According to r2SCAN, Si substituting for Ir at the coincidence interface of IrAl(110) with O-terminated α-quartz SiO2(0001) (substituting on the most open Ir site, one solute atom per 1.27 nm², matched at 10:6 surface cells, rotated by 0°, SiO2 strained by 1.4% and -0.6%) (remark: not checked against measurements; an idealized interface, with no sites tried inside the SiO2; the partner has distorted; the host has moments that may be an artifact) has a solute binding energy relative to a substitutional site in bulk IrAl, negative if bound of -6.11 eV.

At the r2SCAN level, substitutional W on the Ir site at the Σ3 (111)[1-10] symmetric tilt grain boundary of CsCl-type IrAl (Ir-site substitution at the site of greatest compression, GB area per solute 0.62 nm²) (remark: not checked against measurements) shows a solute binding energy relative to a substitutional site in bulk IrAl, negative if bound of 0.59 eV.